| Crystal | Symmetry | Case | Theory | Result |
|---|---|---|---|---|
| AlN (aluminum nitride) | - | Na-on-Al substitution, charge 0, spin 1, about Cs symmetry, nucleus: Al with 4 N at 1.87 to 1.91 Å, 1.91 Å from the atom with the most spin, mean of 2 alike | r²SCAN on HSE06 geometries | quadrupole coupling eQVzz/h of ²⁷Al 5.73 MHz; net spin on the atom (in its Voronoi cell) -0.001 electrons |
| α-Al2O3 | R-3c, #167 | La-on-Al substitution paired with an O interstitial, charge +1, spin 1/2, about C1 symmetry, nucleus: Al with 6 O at 1.77 to 1.96 Å, 1.78 Å from the atom with the most spin | DFT-HSE06 | quadrupole coupling eQVzz/h of ²⁷Al -9.63 MHz; field-gradient asymmetry η 0.25; net spin on the atom (in its Voronoi cell) -0.004 electrons; net s spin on the atom (in its PAW sphere) -0.002 electrons; net p spin on the atom (in its PAW sphere) -0.003 electrons |